First-principles data

formula  space group  system  theory  remark  result
NaLi2Zr3Rh3Sn3  Imm2  -  HSE06 hybrid DFT  -  volume 17.0 Å³ per atom
Ni3La2Ge  P-6m2, no. 187  -  DFT (PBEsol)  -  lowest optical phonon at the zone centre (negative if imaginary) 76.67 cm⁻¹; resistivity from phonons at 300 K (in the basal plane) 31.81 μΩ cm; resistivity from phonons at 300 K (along c) 65.36 μΩ cm; electron-phonon coupling constant λ 0.272; electrons' mean free path at 300 K 5.648 nm
AgMo3  Cmmm, no. 65  -  SCAN  -  density of states within about 0.2 eV of the Fermi level 0.600 states/eV per atom; mean Fermi velocity 6.140 10⁵ m/s
ThLaSe4Cl4  C2, no. 5  -  rVV10  -  density of states within about 0.4 eV of the Fermi level 0.137 states/eV per atom; shear modulus (Hill average) 9.71 GPa; Young's modulus (Hill average) 25.60 GPa; highest zone-centre vibration of the computed cell 285.0 cm⁻¹; Poisson's ratio (Hill average) 0.318
Hf2CSn  R3m  -  HSE06 hybrid DFT  -  calculated band gap 0.00 eV
AlGa4N2Sb3  R3m, no. 160  -  DFT (PBEsol)  without LO-TO splitting  top optical phonon 699 cm⁻¹
Ga2SSe2  I41md, no. 109  -  B3LYP  -  calculated band gap 3.09 eV
Pd5NiV2  I4/mmm, no. 139  -  PET-OMat-S (machine-learned potential)  -  bulk modulus 179 GPa
SnAgCu  R-3m, no. 166  -  r2SCAN meta-GGA  -  density 8.330 g/cm³; mean distance to the nearest neighbour 2.603 Å; lattice constant a 4.432 Å; lattice constant c 20.40 Å; mean distance from the Ag site to its 10 nearest neighbours 2.880 Å
LuFrTe2  P63/mmc, no. 194  -  PBEsol+SOC  -  calculated smallest direct gap 1.104 eV
Ni3Sr2P4  P-4m2, no. 115  on the lattice of Ca2Ni3P4  r2SCAN meta-GGA  -  mean distance to the nearest neighbour 2.395 Å; mean distance from the Sr site to its 15 nearest neighbours 3.019 Å
Y2ScGaN4  Pmmm  -  DFT-LDA  -  calculated band gap 0.32 eV
RuMo3CN  Imm2  on the lattice of TiMo3CN  HSE06 hybrid DFT  -  calculated band gap 0.00 eV
Ga2Al2PAs3  P3m1  -  r2SCAN meta-GGA  -  volume 22.2 Å³ per atom
InAlSb2  R3m  +1.6% uniaxial strain along [11-20], other dimensions held  DFT (PBEsol)  without LO-TO splitting  top optical phonon 310 cm⁻¹
OsLiF6  R-3, no. 148  -  DFT (PBEsol)  -  net moment 0.38 μB per atom